DFT results

SOGGA gives gadolinium orthoniobate in I4_1/amd an atomic volume of 14.7 Å3/atom.